Calculated properties

| Compound | Symmetry | Functional | Magnetic moment [μB/atom] |
|---|---|---|---|
| trigonal Ga3Se4 | P-3m1 | r2SCAN+rVV10 | 0.00 |